ωB97M-V/SMD//B3LYP-D4 gives Si-O scission by HO2⁻(aq) (no O-O scission in the anion, SiO2 modeled as the cluster Si(OH)2F-OSiH3) (3 added explicit waters, c(etchant) = 1 mol/L, along the associative path) (remark: this method missed its lab check) a Gibbs free energy of association of the separated reactants into the reactant complex at 25 °C of -27.0 kJ mol⁻¹, a relative Gibbs energy of TS1 (Si-O formation, 25 °C, separated reactants taken as zero) of 5.6 kJ mol⁻¹, a ΔG(separated reactants → intermediate adduct) at 25 °C of -23.1 kJ mol⁻¹, a ΔG(isolated reactants → transition state 2) for cleavage of the Si–O bond at 25 °C of 39.1 kJ mol⁻¹ and a G_rel of the product complex (25 °C, reference: infinitely separated reactants) of 1.7 kJ mol⁻¹.
LC-ωPBE-D3(BJ)/SMD//B3LYP-D4 gives the reaction of H3PO4 with GeH2(OH)–TeGeH3 (model compound for GeTe) that cleaves the Ge–Te linkage in aqueous solution (extra explicit H2O: 3, etchant: 1 mol/L, pathway: direct, no adduct) (remark: this method missed its lab check) a Gibbs free energy of association of the separated reactants into the reactant complex at 25 °C of 14.1 kJ mol⁻¹ and a G_rel of the product complex (25 °C, reference: infinitely separated reactants) of 55.7 kJ mol⁻¹.
ωB97M-V/SMD//B3LYP-D4 gives the aqueous cleavage of the Si-O bond of SiF2-O in the ring SiF2O(SiH2O)2 (a cluster model of strained SiO2) by F⁻ (3 added explicit waters, c(etchant) = 1 mol/L, along the associative path) (remark: this method missed its lab check) a Gibbs free energy of association of the separated reactants into the reactant complex at 25 °C of 10.9 kJ mol⁻¹, a G(first intermediate, adduct) − G(separated reactants) at 25 °C of -6.0 kJ mol⁻¹, a G(TS2) − ΣG(isolated reactants) for the Si–O bond-forming step at 25 °C of 5.9 kJ mol⁻¹, a relative free energy at 25 °C of the adduct formed as the second intermediate, with the sum of the isolated reactants set to zero of -9.7 kJ mol⁻¹, a TS3 free energy relative to infinitely separated reactants (Si–O scission with 3 H transfers, T = 25 °C) of 29.1 kJ mol⁻¹ and a G_rel of the product complex (25 °C, reference: infinitely separated reactants) of -27.4 kJ mol⁻¹.
r²SCAN-D4/SMD//B3LYP-D4 gives the aqueous cleavage of the Si-N bond of Si(OH)3-NHSiH3 (a cluster model of silicon nitride) by water (helped by NH4⁺) (3 added explicit waters, c(etchant) = 1 mol/L, along the associative path) (remark: this method missed its lab check) a Gibbs free energy of association of the separated reactants into the reactant complex at 25 °C of 14.1 kJ mol⁻¹, a free energy of TS1 (Si–O formation with H transfer) relative to the isolated reactants at 25 °C of 56.6 kJ mol⁻¹, a G(first intermediate, adduct) − G(separated reactants) at 25 °C of 53.0 kJ mol⁻¹, a ΔG(TS2, 2 H transfers) vs. separated reactants at 25 °C of 44.9 kJ mol⁻¹, a relative free energy at 25 °C of the adduct formed as the second intermediate, with the sum of the isolated reactants set to zero of 21.1 kJ mol⁻¹ and a Gibbs free energy of TS3 (Si-N bond cleavage) relative to the separated reactants at 25 °C of 29.5 kJ mol⁻¹.
r²SCAN-D4/SMD//B3LYP-D4 gives Si-H bond oxidation by H2O2 in aqueous solution (Si cluster model Si(SiH3)F2-H) (reactants plus 3 explicit H2O, etchant conc. 1 M, multistep oxidative route) (remark: this method missed its lab check) a Gibbs free energy of association of the separated reactants into the reactant complex at 25 °C of 22.4 kJ mol⁻¹, a free energy of TS1 (Si–O formation with H transfer) relative to the isolated reactants at 25 °C of 19.7 kJ mol⁻¹, a ΔG(separated reactants → intermediate adduct) at 25 °C of 17.7 kJ mol⁻¹, a Gibbs free energy of TS2 (H–O formation, Si–H and O–O cleavage, H transfer) relative to the separated reactants at 25 °C of 32.4 kJ mol⁻¹ and a G_rel of the product complex (25 °C, reference: infinitely separated reactants) of -442.7 kJ mol⁻¹.
LC-ωPBE-D3(BJ)/SMD//B3LYP-D4 gives the reaction of HF with GeH2(OH)–SGeH3 (model compound for GeS2) that cleaves the Ge–S linkage in aqueous solution (3 added explicit waters, c(etchant) = 1 mol/L, along the associative path) (remark: this method missed its lab check) a Gibbs free energy of association of the separated reactants into the reactant complex at 25 °C of 22.3 kJ mol⁻¹, a Gibbs free energy of the first transition state (Ge-F bond formation and 2 H transfers) relative to the separated reactants at 25 °C of 58.0 kJ mol⁻¹, a ΔG(separated reactants → intermediate adduct) at 25 °C of 58.1 kJ mol⁻¹, a Gibbs free energy of TS2 (Ge–S bond cleavage with H transfer) relative to the separated reactants at 25 °C of 71.4 kJ mol⁻¹ and a G_rel of the product complex (25 °C, reference: infinitely separated reactants) of 36.6 kJ mol⁻¹.
ωB97M-V/C-PCM//B3LYP-D4 predicts that the reaction of H2O2 with Ge(OH)3–OGe(OH)3 (model compound for GeO2) in water that cleaves the Ge–O linkage but not the reagent's O–O bond (3 added explicit waters, c(etchant) = 1 mol/L, along the associative path) (remark: this method missed its lab check) has a Gibbs free energy of association of the separated reactants into the reactant complex at 25 °C of 15.6 kJ mol⁻¹, a G(first intermediate, adduct) − G(separated reactants) at 25 °C of 47.7 kJ mol⁻¹, a relative free energy at 25 °C of the adduct formed as the second intermediate, with the sum of the isolated reactants set to zero of 39.8 kJ mol⁻¹, a Gibbs free energy of TS3 (Ge-O bond cleavage) relative to the separated reactants at 25 °C of 35.5 kJ mol⁻¹ and a G_rel of the product complex (25 °C, reference: infinitely separated reactants) of 37.2 kJ mol⁻¹.
ωB97M-V/SMD//B3LYP-D4 gives the reaction of H2O2 with GeF3–OGe(OH)3 (model compound for GeO2) in water that cleaves the Ge–O linkage but not the reagent's O–O bond (3 added explicit waters, c(etchant) = 1 mol/L, along the associative path) (remark: this method missed its lab check) a Gibbs free energy of association of the separated reactants into the reactant complex at 25 °C of 26.6 kJ mol⁻¹, a G(first intermediate, adduct) − G(separated reactants) at 25 °C of -4.7 kJ mol⁻¹, a relative free energy at 25 °C of the adduct formed as the second intermediate, with the sum of the isolated reactants set to zero of -8.8 kJ mol⁻¹, a Gibbs energy ΔG of transition state 3 (germanium–oxygen bond formation) at 25 °C with respect to the reactants at infinite separation of -2.0 kJ mol⁻¹, a G(INT3, adduct) − G(separated reactants) at 25 °C of -16.4 kJ mol⁻¹ and a free energy of the adduct INT4 relative to the isolated reactants at 25 °C of -36.6 kJ mol⁻¹.
ωB97M-V/SMD//B3LYP-D4 predicts that the aqueous cleavage of the Si-N bond of Si(CH3)3-NHSiH3 (a cluster model of SiCN) by H3PO4 (3 further explicit waters, etchant at 1 mol/L, direct path with no adduct) (remark: this method missed its lab check) has a Gibbs free energy of association of the separated reactants into the reactant complex at 25 °C of 11.9 kJ mol⁻¹, an activation free energy with respect to the isolated reactants at 25 °C (Si–O formation with Si–N scission) of 46.1 kJ mol⁻¹ and a G_rel of the product complex (25 °C, reference: infinitely separated reactants) of -40.4 kJ mol⁻¹.
r²SCAN-D4/SMD//B3LYP-D4 gives the oxidation of Si(GeH3)2(SiH3)-H (a cluster analogue of SiGe) at its Si-H bond by ethaneperoxoic acid in aqueous media (3 extra explicit waters, c(etchant) = 1 mol/L, oxidation in one step) (remark: this method missed its lab check) a Gibbs free energy of association of the separated reactants into the reactant complex at 25 °C of 23.8 kJ mol⁻¹, a Gibbs energy of the transition state relative to the separated reactants (Si-O forms, H-O forms, Si-H breaks, O-O breaks and H transfer, 25 °C) of 73.8 kJ/mol and a G_rel of the product complex (25 °C, reference: infinitely separated reactants) of -374.4 kJ mol⁻¹.
r²SCAN-D4/SMD//B3LYP-D4 predicts that the aqueous cleavage of the Ge-Si bond of GeH2(SiH3)-SiH3 (a cluster model of SiGe) by H2F3⁻ (3 further explicit waters, etchant at 1 mol/L, direct path with no adduct) (remark: this method missed its lab check) has a Gibbs free energy of association of the separated reactants into the reactant complex at 25 °C of 30.9 kJ mol⁻¹, a ΔG(TS) vs. isolated reactants at 25 °C (Ge–F formation, Ge–Si scission, 2 H transfers) of 160.7 kJ mol⁻¹ and a G_rel of the product complex (25 °C, reference: infinitely separated reactants) of 32.6 kJ mol⁻¹.
r²SCAN-D4/SMD//B3LYP-D4 gives the aqueous cleavage of the Si-N bond of Si(OH)3-NH2 (a cluster model of silicon nitride) by OH⁻ (3 further explicit waters, etchant at 1 mol/L, associative path) (remark: this method missed its lab check) a Gibbs free energy of association of the separated reactants into the reactant complex at 25 °C of -12.0 kJ mol⁻¹, a relative Gibbs energy of TS1 (Si-O formation, 25 °C, separated reactants taken as zero) of 38.9 kJ mol⁻¹, a G(first intermediate, adduct) − G(separated reactants) at 25 °C of 16.5 kJ mol⁻¹, a Gibbs energy ΔG of transition state 2 (transfer of hydrogen) relative to the infinitely separated reactants at 25 °C of 23.2 kJ mol⁻¹, a relative free energy at 25 °C of the adduct formed as the second intermediate, with the sum of the isolated reactants set to zero of -4.8 kJ mol⁻¹ and a relative Gibbs energy of the third transition state (hydrogen transfer, 25 °C, separated reactants = 0) of -0.6 kJ mol⁻¹.
ωB97M-V/C-PCM//B3LYP-D4 gives the oxidation of the Si–Ge bond in Si(GeH3)(OH)2-GeH3 (a cluster model of SiGe) by aqueous H2O2 in the presence of HCl (3 additional explicit water molecules, 1 M preassociated etchant, stepwise oxidation) (remark: this method missed its lab check) a Gibbs free energy of association of the separated reactants into the reactant complex at 25 °C of 12.9 kJ mol⁻¹, a free energy of TS1 (Si–O formation with H transfer) relative to the isolated reactants at 25 °C of 56.9 kJ mol⁻¹, a ΔG(separated reactants → intermediate adduct) at 25 °C of 46.3 kJ mol⁻¹, a ΔG‡ of TS2 measured from the separated reactants at 25 °C (Ge–O formation with Si–Ge and O–O scission and H transfer) of 95.1 kJ mol⁻¹ and a G_rel of the product complex (25 °C, reference: infinitely separated reactants) of -470.0 kJ mol⁻¹.
ωB97M-V/SMD//B3LYP-D4 gives the aqueous cleavage of the Si-N bond of Si(CH3)(NH2)2-NHSiH3 (a cluster model of SiCN) by F⁻ (3 further explicit waters, etchant at 1 mol/L, associative path) (remark: this method missed its lab check) a Gibbs free energy of association of the separated reactants into the reactant complex at 25 °C of 25.6 kJ mol⁻¹, a relative Gibbs energy of TS1 (Si-F formation, 25 °C, separated reactants taken as zero) of 70.3 kJ mol⁻¹, a G(first intermediate, adduct) − G(separated reactants) at 25 °C of 57.3 kJ mol⁻¹, a Gibbs energy ΔG of transition state 2 (transfer of hydrogen) relative to the infinitely separated reactants at 25 °C of 91.3 kJ mol⁻¹, a relative free energy at 25 °C of the adduct formed as the second intermediate, with the sum of the isolated reactants set to zero of 79.6 kJ mol⁻¹ and a G_rel of the product complex (25 °C, reference: infinitely separated reactants) of 56.9 kJ mol⁻¹.
ωB97M-V/C-PCM//B3LYP-D4 predicts that the aqueous cleavage of the As-O bond of As(OH)2-OAs(OH)2 (a cluster model of the native oxide of a III-V compound of As) by H2O2 (keeping its O-O bond) (3 further explicit waters, etchant at 1 mol/L, direct path with no adduct) (remark: this method missed its lab check) has a Gibbs free energy of association of the separated reactants into the reactant complex at 25 °C of 14.6 kJ mol⁻¹, a Gibbs energy of the transition state relative to the separated reactants (As-O forms, As-O breaks and H transfer, 25 °C) of 85.7 kJ/mol and a G_rel of the product complex (25 °C, reference: infinitely separated reactants) of 26.9 kJ mol⁻¹.
PBE0-D3(BJ)/SMD//B3LYP-D4 predicts that the H3PO4-aided reaction of Si(NHSiH3)2F-NHSiH3 (SiN cluster model) with liquid water to break the Si-N bond (3 added explicit waters, c(etchant) = 1 mol/L, along the associative path) (remark: this method missed its lab check) has a Gibbs free energy of association of the separated reactants into the reactant complex at 25 °C of 20.9 kJ mol⁻¹, a G(first intermediate, adduct) − G(separated reactants) at 25 °C of 31.6 kJ mol⁻¹, a ΔG(TS2, 2 H transfers) vs. separated reactants at 25 °C of 32.8 kJ mol⁻¹, a relative free energy at 25 °C of the adduct formed as the second intermediate, with the sum of the isolated reactants set to zero of 7.9 kJ mol⁻¹, a relative Gibbs energy of the third transition state (hydrogen transfer, 25 °C, separated reactants = 0) of 26.9 kJ mol⁻¹ and a G(INT3, adduct) − G(separated reactants) at 25 °C of 10.0 kJ mol⁻¹.
ωB97M-V/C-PCM//B3LYP-D4 predicts that Si nitride Si-N bond cleavage by F⁻ (SiH(OH)2-NHSiH3 cluster, water as solvent) (3 added explicit waters, c(etchant) = 1 mol/L, along the associative path) (remark: this method missed its lab check) has a Gibbs free energy of association of the separated reactants into the reactant complex at 25 °C of 15.0 kJ mol⁻¹, a relative Gibbs energy of TS1 (Si-F formation, 25 °C, separated reactants taken as zero) of 32.4 kJ mol⁻¹, a G(first intermediate, adduct) − G(separated reactants) at 25 °C of 23.1 kJ mol⁻¹, a Gibbs energy ΔG of transition state 2 (transfer of hydrogen) relative to the infinitely separated reactants at 25 °C of 58.5 kJ mol⁻¹, a relative free energy at 25 °C of the adduct formed as the second intermediate, with the sum of the isolated reactants set to zero of 47.3 kJ mol⁻¹ and a G_rel of the product complex (25 °C, reference: infinitely separated reactants) of -2.8 kJ mol⁻¹.
PBE0-D3(BJ)/SMD//B3LYP-D4 gives the aqueous cleavage of the Si-N bond of Si(NH2)3-NHBH2 (a cluster model of SiBN) by acid hydrolysis with H3O⁺ (3 further explicit waters, etchant at 1 mol/L, associative path) (remark: this method missed its lab check) a Gibbs free energy of association of the separated reactants into the reactant complex at 25 °C of -25.4 kJ mol⁻¹, a relative Gibbs energy of TS1 (Si-O formation, 25 °C, separated reactants taken as zero) of -0.4 kJ mol⁻¹, a G(first intermediate, adduct) − G(separated reactants) at 25 °C of -28.9 kJ mol⁻¹, a ΔG(TS2, 3 H transfers) vs. separated reactants at 25 °C of -10.7 kJ mol⁻¹, a relative free energy at 25 °C of the adduct formed as the second intermediate, with the sum of the isolated reactants set to zero of -81.5 kJ mol⁻¹ and a free-energy change from the separated reactants to the third transition state at 25 °C (formation of the Si-O bond and transfer of 2 H) of -21.9 kJ mol⁻¹.
r²SCAN-D4/SMD//B3LYP-D4 gives the aqueous cleavage of the Al-O bond of Al(OH)F(H2O)-OAl(OH)2(H2O) (a cluster model of Al2O3) by F⁻ (3 further explicit waters, etchant at 1 mol/L, a path on which the metal first binds the new group) (remark: this method missed its lab check; includes the metal's uptake of water; the metal may hold too few waters; forms with a further bridge, which can be much lower, were left out) a Gibbs free energy of association of the separated reactants into the reactant complex at 25 °C of -15.7 kJ mol⁻¹, a free energy of TS1 (Al–F formation with H transfer) relative to the isolated reactants at 25 °C of -5.9 kJ mol⁻¹, a Gibbs free energy change from the separated reactants to the bond-intact intermediate bearing a new non-water ligand on the metal center at 25 °C of -48.0 kJ mol⁻¹, a ΔG(isolated reactants → transition state 2) for cleavage of the Al–O bond at 25 °C of -21.3 kJ mol⁻¹ and a G_rel of the product complex (25 °C, reference: infinitely separated reactants) of -35.4 kJ mol⁻¹.
r²SCAN-D4/SMD//B3LYP-D4 gives the aqueous cleavage of the Si-N bond of Si(CH3)(NH2)2-NHSiH3 (a cluster model of SiCN) by water (3 further explicit waters, in pure water, associative path) (remark: this method missed its lab check) a Gibbs free energy of association of the separated reactants into the reactant complex at 25 °C of 6.8 kJ mol⁻¹, a relative Gibbs energy of TS1 (Si-O formation, 25 °C, separated reactants taken as zero) of 65.7 kJ mol⁻¹, a G(first intermediate, adduct) − G(separated reactants) at 25 °C of -7.7 kJ mol⁻¹, a Gibbs energy ΔG of transition state 2 (transfer of hydrogen) relative to the infinitely separated reactants at 25 °C of 26.7 kJ mol⁻¹, a relative free energy at 25 °C of the adduct formed as the second intermediate, with the sum of the isolated reactants set to zero of 19.2 kJ mol⁻¹ and a G(INT3, adduct) − G(separated reactants) at 25 °C of 8.6 kJ mol⁻¹.
ωB97M-V/C-PCM//B3LYP-D4 predicts that Si-O bond breaking by the HF/H3O⁺ pair in the water-solvated Si(CH3)3-OH cluster model of a low-dielectric-constant organosilicate (3 extra explicit H2O, [preassociated etchant] = 1 M, direct route, no adduct) (remark: this method missed its lab check) has a Gibbs free energy of association of the separated reactants into the reactant complex at 25 °C of 24.1 kJ mol⁻¹, a ΔG(TS) vs. isolated reactants at 25 °C (Si–F formation, Si–O scission, 3 H transfers) of 53.6 kJ mol⁻¹ and a G_rel of the product complex (25 °C, reference: infinitely separated reactants) of -9.5 kJ mol⁻¹.
ωB97M-V/C-PCM//B3LYP-D4 gives the aqueous reaction GeH3-OH + H3PO4 (Ge-O bond cleavage) (3 added explicit waters, c(etchant) = 1 mol/L, along the associative path) (remark: this method missed its lab check) a Gibbs free energy of association of the separated reactants into the reactant complex at 25 °C of 18.0 kJ mol⁻¹, a Gibbs free energy of the first transition state (Ge-O bond formation and 2 H transfers) relative to the separated reactants at 25 °C of 62.8 kJ mol⁻¹, a ΔG(separated reactants → intermediate adduct) at 25 °C of 56.3 kJ mol⁻¹ and a Gibbs free energy of TS2 (Ge–O bond cleavage with H transfer) relative to the separated reactants at 25 °C of 59.8 kJ mol⁻¹.
PBE0-D3(BJ)/SMD//B3LYP-D4 gives the aqueous wet-etch step in which water, with help from NH3, breaks the Si-O bond of the low-k OSG model Si(OSiH3)2(CH3)-OSiH3 (3 added explicit waters, c(etchant) = 1 mol/L, along the associative path) (remark: this method missed its lab check) a Gibbs free energy of association of the separated reactants into the reactant complex at 25 °C of 31.3 kJ mol⁻¹, a free energy of TS1 (Si–O formation with H transfer) relative to the isolated reactants at 25 °C of 67.4 kJ mol⁻¹, a ΔG(separated reactants → intermediate adduct) at 25 °C of 58.4 kJ mol⁻¹, a ΔG(isolated reactants → transition state 2) for cleavage of the Si–O bond at 25 °C of 75.1 kJ mol⁻¹ and a G_rel of the product complex (25 °C, reference: infinitely separated reactants) of 19.8 kJ mol⁻¹.
ωB97M-V/SMD//B3LYP-D4 predicts that the aqueous cleavage of the Zn-O bond of Zn(OH)(H2O)2-OZn(OH)(H2O)2 (a cluster model of an oxide of In, Ga, Zn or Sn, such as IGZO or ITO) by acid hydrolysis with H3O⁺ (extra explicit H2O: 3, etchant: 1 mol/L, reaction type: hydrolysis) (remark: this method missed its lab check; a structure keeps a stray imaginary mode; includes the metal's uptake of water; the metal may hold too few waters; forms with a further bridge, which can be much lower, were left out) has a Gibbs free energy of association of the separated reactants into the reactant complex at 25 °C of -47.0 kJ mol⁻¹.